Simulation summary

We ran r2SCAN+rVV10 on an orthorhombic (Pca2_1) Hf0.5Zr0.5O2(001) ferroelectric capacitor with Ti-terminated TiN(111) electrodes at zero bias (8 cation planes thick, ordered alloy, rock-salt TiN strained to fit the film, abrupt single-domain model, polarization counted from cubic fluorite, with 1/2 O removed and 1/2 F added for each outermost cation at its top interface, polarized toward the top interface, planes counted from the interface that the polarization points away from) (remark: not checked against measurements) and found that its mean cation Bader charge in cation plane 7 is 2.63 e and its mean cation Bader charge in cation plane 8 is 1.76 e.
When a polar orthorhombic Hf0.5Zr0.5O2(111) thin film (space group Pca2_1) with platinum (111) top and bottom electrodes shorted together (8-cation-layer ordered-alloy film, fcc Pt coherently strained to it, single domain, atomically abrupt interfaces, cubic fluorite as the polarization reference, P pointing from layer 1 to the last layer) is calculated with r2SCAN+rVV10 (remark: not checked against measurements; an electrode reconstructed), the mean cation Bader charge in cation plane 7 is 2.67 e and the mean cation Bader charge in cation plane 8 is 2.58 e.
We ran r2SCAN+rVV10 on a shorted capacitor of tetragonal (P4mm) PbTiO3 (001) between Cr(001) electrodes (16 cation planes thick, ending in TiO2 below and PbO above, bcc Cr strained to fit the film, abrupt single-domain model, polarized toward the top interface, planes counted from the interface that the polarization points away from) (remark: not checked against measurements) and found that its mean cation Bader charge in cation plane 7 is 2.29 e, its mean cation Bader charge in cation plane 8 is 1.43 e, its mean cation Bader charge in cation plane 9 is 2.29 e, its mean cation Bader charge in cation plane 10 is 1.43 e, its mean cation Bader charge in cation plane 11 is 2.29 e and its mean cation Bader charge in cation plane 12 is 1.43 e.
When a RuAl(110)/FE-Hf0.5Zr0.5O2(001) (Pca2_1)/RuAl(110) junction at zero bias (short circuit) (8 cation planes thick, ordered alloy, CsCl-type RuAl strained to fit the film, abrupt single-domain model, polarization counted from cubic fluorite, with 1 O removed for each outermost cation at its top interface, polarized away from the top interface, planes counted from the interface that the polarization points away from) is calculated with r2SCAN+rVV10 (remark: not checked against measurements), the mean cation Bader charge in cation plane 7 is 2.66 e and the mean cation Bader charge in cation plane 8 is 2.34 e.
We ran r2SCAN+rVV10 on (001)-oriented polar orthorhombic ZrO2 (space group Pca2_1) between short-circuited (110)-oriented tungsten electrodes (8 cation planes thick, bcc W strained to fit the film, abrupt single-domain model, polarization counted from cubic fluorite, with 1/2 O removed for each outermost cation at its top interface, polarized toward the top interface, planes counted from the interface that the polarization points away from) (remark: not checked against measurements) and found that its mean cation Bader charge in cation plane 7 is 2.67 e and its mean cation Bader charge in cation plane 8 is 2.11 e.
We ran r2SCAN+rVV10 on a wurtzite Al0.67Sc0.33N(0001) capacitor with short-circuited Mo(110) electrodes (8 cation planes thick, ordered alloy with zigzag chains of the rarer cation, bcc Mo strained to fit the film, abrupt single-domain model, with 1/3 N removed and 1/3 O added for each outermost cation at its top interface, polarized away from the top interface, planes counted from the interface that the polarization points away from) (remark: not checked against measurements) and found that its mean cation Bader charge in cation plane 7 is 2.22 e and its mean cation Bader charge in cation plane 8 is 2.04 e.